DFT results

Cs2MgS2 [Ibam], (110) surface | DFT-r2SCAN | specific surface energy: 0.21 J/m^2
Al2BiNdO6(211) surface [Imm2, No. 44] | r²SCAN+rVV10 | specific surface energy: 1.63 J/m^2
Cd2GeSiP4(103) surface [I-4, No. 82] | DFT-r2SCAN (remark: may be polar) | specific surface energy: 0.87 J/m^2
Ag3SbTe3 [R-3], (01-12) surface | r²SCAN+rVV10 (remark: perhaps lowered by a distortion) | specific surface energy: 0.37 J/m^2
AlSiCN(110) surface [Pmn2_1, No. 31] | r²SCAN+rVV10 | specific surface energy: 2.68 J/m^2
AlMn3Sc2(110) surface [C2, No. 5] | DFT-r2SCAN | specific surface energy: 1.69 J/m^2
ScNdSi(001) surface [I4/mmm, No. 139] | r²SCAN+rVV10 | specific surface energy: 0.92 J/m^2
NiNb4Si(100) surface [P4/mcc, No. 124], non-spin-polarized | DFT-r2SCAN | specific surface energy: 2.74 J/m^2
Fe17Tm2C3(12-32) surface [R-3m, No. 166] | DFT-r2SCAN | specific surface energy: 2.40 J/m^2
C16 Zr2Ni [I4/mcm], (321) surface, no spin | DFT-r2SCAN | specific surface energy: 1.99 J/m^2
Al2Ca3P4(100) surface [C2/c, No. 15] | DFT-r2SCAN | specific surface energy: 0.77 J/m^2
beta-Nb2C [P-31m], (10-11) surface | DFT-r2SCAN | specific surface energy: 2.81 J/m^2
La2SrO4(001) surface [Cmce, No. 64] | DFT-r2SCAN (remark: may be polar) | specific surface energy: 1.56 J/m^2
β-NaFeO2-type magnesium tin nitride(001) surface | DFT-r2SCAN (remark: may be polar) | specific surface energy: 2.20 J/m^2
Pb3SiO8(101) surface [Immm, No. 71] | DFT-r2SCAN (remark: perhaps lowered by a distortion) | specific surface energy: 0.78 J/m^2
Ag2InGaS4 [I-4], (102) surface | DFT-r2SCAN | specific surface energy: 0.50 J/m^2
SrCuScTe3 [Cmcm], (001) surface | DFT-r2SCAN | specific surface energy: 0.41 J/m^2
Na2SrCl4 [Cmcm], (011) surface | DFT-r2SCAN | specific surface energy: 0.21 J/m^2
AlZr3C(001) surface [Cmcm, No. 63] | DFT-r2SCAN | specific surface energy: 1.95 J/m^2
BeGeAsP(20-1) surface [Cc, No. 9] | DFT-r2SCAN | specific surface energy: 1.02 J/m^2
TiSn2O6 [P42/mnm], (210) surface | DFT-r2SCAN (remark: may be polar) | specific surface energy: 1.40 J/m^2
La2PbSe4(211) surface [I-42d, No. 122] | r²SCAN+rVV10 | specific surface energy: 0.72 J/m^2
In6Ni3La(011) surface [Pmmn, No. 59], non-spin-polarized | DFT-r2SCAN | specific surface energy: 1.01 J/m^2
Si2BP(110) surface [I-42d, No. 122] | r²SCAN+rVV10 | specific surface energy: 2.07 J/m^2
β-dicalcium silicate(10-1) surface | DFT-r2SCAN | specific surface energy: 1.02 J/m^2
double perovskite calcium magnesium tungstate(111) surface | DFT-r2SCAN | specific surface energy: 1.28 J/m^2
In2Zn3CdAg2S8(001) surface [P1, No. 1] | DFT-r2SCAN | specific surface energy: 0.43 J/m^2
AgGe3Te4(20-1) surface [Pm, No. 6] | r²SCAN+rVV10 | specific surface energy: 0.48 J/m^2
RuNi2Ca4C5(100) surface [C2, No. 5], non-spin-polarized | DFT-r2SCAN | specific surface energy: 1.08 J/m^2
lithium potassium sulfate (KLiSO4) [Pna2_1, No. 33], (110)-oriented surface | DFT-r2SCAN | specific surface energy: 0.37 J/m^2
Zn2Cu4Dy(101) surface [I4/mmm, No. 139] | DFT-r2SCAN | specific surface energy: 1.50 J/m^2
IrRuSc2(111) surface [Fm-3m, No. 225] | DFT-r2SCAN | specific surface energy: 2.28 J/m^2